DFT results

Formula & Space group & expt. & Theory & Result \\
\hline
Bi2Si2O7 & P2_1/m, #11 & - & DFT (r2SCAN) & ΔEf -2.25 eV/atom \\
UTa3C2N2 & P-6m2, #187 & - & DFT (r2SCAN) & net spin moment 0.00 μB per atom \\
Tm2Pt2In & P4/mbm & - & DFT (PBE) & V/N 21.6 Å³ per atom \\
MgNi2WN4 & I4/mmm & - & DFT (r2SCAN) & ΔEf -0.27 eV/atom \\
LiFeF6 & R-3, #148 & - & DFT (PBE) & ΔEf -2.12 eV/atom \\
TiCoBe2 & F-43m, #216 & - & DFT (r2SCAN) & ΔEf -0.19 eV/atom \\
Mg2RhB2 & Cmmm & - & DFT (r2SCAN) & net spin moment 0.00 μB per atom \\
TaNF & P-6m2 & - & DFT (r2SCAN) & V/N 12.1 Å³ per atom \\
Na2NiAlO4 & P-1, #2 & - & r²SCAN+U & ΔEf -2.11 eV/atom \\
TlCu6S4 & I4/mmm, #139 & - & DFT (r2SCAN) & calculated energy band gap 0.00 eV \\
NaMgF3 & Pnma, #62 & - & diffusion Monte Carlo on cohesion (with LDA's fixed nodes) & atomisation energy per atom calculated with diffusion QMC 4.62 eV/atom \\
CoSbTe & P2_13, #198 & CoSbTe (marcasite type, Pnnm): density = 8.11 g/cm³ (298 K, X-ray density) & DFT (r2SCAN) & mass density 8.39 g/cc; decomposition energy (negative if stable) 43 meV atom⁻¹; cohesive energy 3.32 eV/atom \\
Mg11Bi8 & P-3m1, #164 & - & DFT (PBE) & V/N 29.8 Å³ per atom \\
Ru5Si3 & Pbam, #55 & - & DFT (r2SCAN) & mass density 9.52 g/cc; decomposition energy (negative if stable) 38 meV atom⁻¹; cohesive energy 6.14 eV/atom; electronic DOS g(EF) 0.66 per eV per atom \\
NaYSn & P6_3/mmc, #194 & - & DFT (r2SCAN) & net spin moment 0.00 μB per atom \\
RbLa2Br5 & I4/mcm, #140 & - & r²SCAN+rVV10 & net spin moment 0.00 μB per atom \\